DFT results

Calculations on a Si dangling bond (backed by two Ge and one Si) near the interface of HfO2/SiO2 on Si0.75Ge0.25(001) strained to Si (0.6 Å into the Si0.75Ge0.25 from interface 4, the lower (001) face of Si0.75Ge0.25 against SiO2, total charge +1, reaction: Si-H + H on an anion → bare Si + H2) with r2SCAN + transition-state theory with a kT/h prefactor (remark: one path at one site in one model; the same calculation in HSE06 missed its lab check) yield a log10 of the forward rate constant (s⁻¹) from the ZPE-corrected barrier at 125 °C of 9.7 and a log10 of the forward rate constant (s⁻¹) from the ZPE-corrected barrier at 400 °C of 11.2.